the reaction SiF* + H* → HF* + Si* on Si-terminated HfSi(210) (axes b < c < a) by RPBE//rev-vdW-DF2 (remark: not checked against measurements) → ΔE_rxn (species adsorbed separately) 0.55 eV